Compound, Symmetry, Functional, Result
KInThBr₆, P-31c, r²SCAN+rVV10, "electrons per atom (filled shells, Th 5f) 0.6; band centre from the valence band top (filled shells, Th 5f) -1.78 eV; electrons per atom (filled shells, Br 4p) 5.4; band centre from the valence band top (filled shells, Br 4p) -2.09 eV"
Y₃Au₇Ga₄, C2/m, r2SCAN meta-GGA, "electrons per atom (filled shells, Y 4d) 2.1; band centre from the Fermi level (filled shells, Y 4d) -2.82 eV; electrons per atom (filled shells, Au 5d) 9.6; band centre from the Fermi level (filled shells, Au 5d) -5.12 eV; electrons per atom (filled shells, Ga 4s) 1.3; band centre from the Fermi level (filled shells, Ga 4s) -6.99 eV"
LaAg₅F₈, I-4m2, r2SCAN meta-GGA, "electrons per atom (filled shells, F 2p) 5.6; band centre from the valence band top (filled shells, F 2p) -3.68 eV"
SrRu₃O₁₂, R3c, r2SCAN meta-GGA, "electrons per atom (filled shells, Ru 4d) 5.1; band centre from the Fermi level (filled shells, Ru 4d) -7.17 eV; electrons per atom (filled shells, O 2p) 4.6; band centre from the Fermi level (filled shells, O 2p) -4.28 eV"
PdAgAuBi, F-43m, r2SCAN meta-GGA, "electrons per atom (filled shells, Bi 6s) 1.9; band centre from the Fermi level (filled shells, Bi 6s) -11.16 eV; electrons per atom (filled shells, Bi 6p) 3.3; band centre from the Fermi level (filled shells, Bi 6p) -4.10 eV"
CaNiCoO(PO4)2, Pm, r²SCAN+U, "electrons per atom (filled shells, O 2p) 5.1; band centre from the valence band top (filled shells, O 2p) -3.25 eV"
(NH₄)₃Fe(PO₃F)₂F₂, P2₁/m, r²SCAN+U+rVV10, "electrons per atom (filled shells, N 2p) 4.2; band centre from the valence band top (filled shells, N 2p) -6.95 eV; electrons per atom (filled shells, H 1s) 0.4; band centre from the valence band top (filled shells, H 1s) -7.06 eV; electrons per atom (filled shells, Fe 3d) 5.5; band centre from the valence band top (filled shells, Fe 3d) -5.63 eV"
C2H6N4O, P21/c, r²SCAN+rVV10, "electrons per atom (filled shells, C 2p) 1.9; band centre from the valence band top (filled shells, C 2p) -5.20 eV; electrons per atom (filled shells, H 1s) 0.5; band centre from the valence band top (filled shells, H 1s) -7.64 eV; electrons per atom (filled shells, O 2p) 4.8; band centre from the valence band top (filled shells, O 2p) -2.94 eV"